{"formula": "oxygen on W(110), after 3 L of O2 at 350 K", "xc": "r2SCAN (VASP)", "chemisorption energy of the last oxygen atoms added [eV]": -4.31, "⟨E_ads(O)⟩ [eV]": -4.26}
{"formula": "oxygen adsorbed on a single atomic layer of ruthenium on platinum (111) after a dose of 8 langmuir of O2 at 350 kelvin", "xc": "BEEF-vdW (VASP)", "chemisorption energy of the last oxygen atoms added [eV]": -2.13, "⟨E_ads(O)⟩ [eV]": -2.58}
{"formula": "oxygen on a monolayer of Pd on Au(111), after 1000 L of O2 at 480 K", "xc": "the mean of r2SCAN and BEEF-vdW", "chemisorption energy of the last oxygen atoms added [eV]": -1.25, "⟨E_ads(O)⟩ [eV]": -1.28}
{"formula": "oxygen on Zr(0001), after 10 L of O2 at 450 K", "xc": "the mean of r2SCAN and BEEF-vdW", "chemisorption energy of the last oxygen atoms added [eV]": -5.84, "⟨E_ads(O)⟩ [eV]": -5.95}
{"formula": "oxygen on Ag(111), after 30 L of O2 at 400 K", "xc": "the mean of r2SCAN and BEEF-vdW", "remark": "a saddle wasn't confirmed", "chemisorption energy of the last oxygen atoms added [eV]": -0.35, "⟨E_ads(O)⟩ [eV]": -0.422}
{"formula": "oxygen adsorbed on a single atomic layer of molybdenum on tungsten (110) after a dose of 3 langmuir of O2 at 300 kelvin", "xc": "r2SCAN (VASP)", "chemisorption energy of the last oxygen atoms added [eV]": -4.48, "⟨E_ads(O)⟩ [eV]": -4.37}
{"formula": "chemisorbed oxygen on Rh(111) dosed at 450 K with 10 L of O2", "xc": "BEEF-vdW (VASP)", "chemisorption energy of the last oxygen atoms added [eV]": -1.22, "⟨E_ads(O)⟩ [eV]": -1.62}
{"formula": "oxygen adsorbed on a single atomic layer of rhodium on iridium (111) after a dose of 50 langmuir of O2 at 450 kelvin", "xc": "r2SCAN (VASP, hop ceiling: 10)", "chemisorption energy of the last oxygen atoms added [eV]": -1.69, "⟨E_ads(O)⟩ [eV]": -1.92}
{"formula": "oxygen adsorbed on a single atomic layer of ruthenium on rhenium (0001) after a dose of 30 langmuir of O2 at 400 kelvin", "xc": "PET-MAD (a learned potential)", "chemisorption energy of the last oxygen atoms added [eV]": -1.97, "⟨E_ads(O)⟩ [eV]": -3.07}
{"formula": "chemisorbed oxygen on Ir(111) dosed at 450 K with 10 L of O2", "xc": "PET-MAD (a learned potential)", "chemisorption energy of the last oxygen atoms added [eV]": -2.13, "⟨E_ads(O)⟩ [eV]": -2.46}
{"formula": "oxygen adsorbed on a single atomic layer of platinum on iridium (111) after a dose of 10 langmuir of O2 at 450 kelvin", "xc": "the mean of r2SCAN and BEEF-vdW", "chemisorption energy of the last oxygen atoms added [eV]": -0.636, "⟨E_ads(O)⟩ [eV]": -0.567}
{"formula": "oxygen adsorbed on a single atomic layer of palladium on ruthenium (0001) after a dose of 1000 langmuir of O2 at 450 kelvin", "xc": "PET-MAD (a learned potential)", "chemisorption energy of the last oxygen atoms added [eV]": -1.04, "⟨E_ads(O)⟩ [eV]": -1.44}
{"formula": "chemisorbed oxygen on Ru(0001) dosed at 350 K with 3 L of O2", "xc": "BEEF-vdW (VASP)", "chemisorption energy of the last oxygen atoms added [eV]": -2.12, "⟨E_ads(O)⟩ [eV]": -2.44}
{"formula": "oxygen on Nb(110), after 2 L of O2 at 600 K", "xc": "the mean of r2SCAN and BEEF-vdW", "chemisorption energy of the last oxygen atoms added [eV]": -4.75, "⟨E_ads(O)⟩ [eV]": -4.82}
{"formula": "chemisorbed oxygen on V(110) dosed at 250 K with 1000 L of O2", "xc": "PET-MAD (a learned potential)", "chemisorption energy of the last oxygen atoms added [eV]": -3.83, "⟨E_ads(O)⟩ [eV]": -5.56}
{"formula": "oxygen on Pt(111), after 300 L of O2 at 250 K", "xc": "r2SCAN (VASP)", "chemisorption energy of the last oxygen atoms added [eV]": -1.16, "⟨E_ads(O)⟩ [eV]": -1.17}
{"formula": "oxygen on Re(0001), after 100 L of O2 at 350 K", "xc": "BEEF-vdW (VASP)", "chemisorption energy of the last oxygen atoms added [eV]": -2.98, "⟨E_ads(O)⟩ [eV]": -3.17}
{"formula": "oxygen adsorbed on a single atomic layer of rhodium on platinum (111) after a dose of 300 langmuir of O2 at 600 kelvin", "xc": "the mean of r2SCAN and BEEF-vdW", "chemisorption energy of the last oxygen atoms added [eV]": -1.60, "⟨E_ads(O)⟩ [eV]": -2.01}
{"formula": "chemisorbed oxygen on Ti(0001) dosed at 350 K with 1.5 L of O2", "xc": "the mean of r2SCAN and BEEF-vdW", "chemisorption energy of the last oxygen atoms added [eV]": -6.08, "⟨E_ads(O)⟩ [eV]": -6.07}